Calculated properties

[r2SCAN] Ca2 Co1 O6 W1 (Fm-3m): density = 5.887 g/cm³, mean distance to the nearest neighbour = 2.087 Å, lattice constant a = 7.790 Å, mean distance from the Ca site to its 12 nearest neighbours = 2.754 Å
[LDA] Nb1 Ni7 (P-6m2): density of states within about 0.2 eV of the Fermi level = 1.292 states/eV per atom
[PBEsol] Al2 As3 Bi3 Ga4 (P3m1): formation energy = -0.07 eV per atom
[PBEsol] PtPd3Fe4 (I4/mmm), spins alternating (001) planes: net magnetic moment = 0.00 μB per atom
[PBEsol] Ca2NiN2 (I4/mmm), +2.4% shear strain between [001] and [110] (remark: doubtful: it relaxed to a cell whose proportions differ from the given one's by over 8%): net magnetic moment = 0.00 μB per atom
[MN15] TiSn2O6 (P-31c) (remark: doubtful: it includes the strain energy of another functional's geometry): energy relative to the P-31m order with 67% unlike pairs = -58.82 meV/atom
[PBEsol] Cu1 F1 Se1 Sr1 (P4/nmm), +1.5% biaxial strain in the (001) plane: onset of strong absorption (10 per μm) = 2.428 eV, reflectance at 589 nm = 24.91 %, refractive index at 589 nm = 2.960, extinction coefficient at 589 nm = 0.293, refractive index at 193 nm = 2.120, extinction coefficient at 193 nm = 2.106
[PBEsol] Mn2 S3 (R-3c), -1.5% biaxial strain in the (0001) plane, other dimensions held: net magnetic moment = 0.00 μB per atom